Simulation summary

formula; system; method; remark; result
the gas-phase reaction Ru(Me-amd)2(CO)2 + NH3 → Ru(NH2)(Me-amd)(CO)2 + HMe-amd; Me-amd: N,N'-dimethylacetamidinato; CCSD(T)//PBE0-D3(BJ); "not checked against measurements; the saddle lies below the separated products; the reactants first form a complex; the barrier from the reactants' complex may be much higher"; enthalpy of activation at 298 K (one step, relative to separated reactants) -11.1 kJ/mol
the gas-phase reaction Ga(OEt)3 → Ga(OH)(OEt)2 + C2H4; -; ωB97M(2)//PBE0-D3(BJ); not checked against measurements; enthalpy of activation, ΔH‡, at T = 298 K for one step 257.5 kJ/mol
gas-phase reaction ZnH(OtBu) → ZnH(OH) + Me2C=CH2; -; r²SCAN-D4//PBE0-D3(BJ); not checked against measurements; enthalpy of activation, ΔH‡, at T = 298 K for one step 228.1 kJ/mol
abstraction RhCl3(g) + H(g) → RhCl2(g) + HCl(g); -; r²SCAN-D4//ωB97X-D3(BJ); "the same calculation in ωB97M-V missed its lab check on activation energies; the saddle lies below the separated products; a ground state's spin is unsure"; enthalpy of activation at 298 K relative to the separated reactants on the quartet path -204.6 kJ/mol
gas-phase reaction Cu(hfac)(vtms) + H2 → CuH(vtms) + Hhfac; hfac: hexafluoroacetylacetonato, vtms: vinyltrimethylsilane; r²SCAN-D4//ωB97M-V; "not checked against measurements; the saddle lies below the separated products; oxidative addition wasn't searched"; enthalpy of activation at 298 K (one step, relative to separated reactants) 111.8 kJ/mol
gas-phase protolysis Rh(acac)3 + HI → Rh(acac)2I + Hacac; Hacac: acetylacetone (enol), acac: acetylacetonate; PBE0-D3(BJ)//ωB97X-D3(BJ); the same calculation in ωB97M-V missed its lab check on activation energies; activation enthalpy at 298 K relative to the separated reactants on the singlet surface 67.6 kJ/mol
gas-phase reaction BiH2Me → BiH + CH4; -; ωB97M(2)//PBE0-D3(BJ); "not checked against measurements; the products need a change of spin"; enthalpy of activation, ΔH‡, at T = 298 K for one step 151.8 kJ/mol
the gas-phase reaction AlH2I → AlH + HI; -; ωB97M(2)//ωB97M-V; not checked against measurements; enthalpy of activation, ΔH‡, at T = 298 K for one step 264.5 kJ/mol
gas-phase formation of MoO2(C2H5)I and Zn(C2H5)I from MoO2I2 and Zn(C2H5)2 via ligand exchange; -; PBE0-D3(BJ)//ωB97X-D3(BJ); not checked against measurements; activation enthalpy at 298 K relative to the separated reactants on the singlet surface -0.1 kJ/mol
the gas-phase reaction Rh(thd)3 + NH3 → Rh(NH2)(thd)2 + Hthd; thd: 2,2,6,6-tetramethyl-3,5-heptanedionato; PBE0-D3(BJ); "not checked against measurements; the saddle lies below the separated products; a lower saddle may have been missed; the barrier from the reactants' complex may be much higher"; "enthalpy of activation at 298 K (one step, relative to separated reactants) 116.8 kJ/mol; entropy change from separated reactants to the transition state of one step (298 K, 1 bar) -142 J/(mol K)"
the gas-phase reaction Mo(acac)3 + NH3 → Mo(NH2)(acac)2 + Hacac; acac: acetylacetonato; r²SCAN-D4//PBE0-D3(BJ); "not checked against measurements; the saddle lies below the separated products; the barrier from the reactants' complex may be much higher"; enthalpy of activation at 298 K (one step, relative to separated reactants) 136.3 kJ/mol
gas-phase reaction SiEt4 → SiHEt3 + C2H4; -; r²SCAN-D4//PBE0-D3(BJ); not checked against measurements; enthalpy of activation, ΔH‡, at T = 298 K for one step 344.4 kJ/mol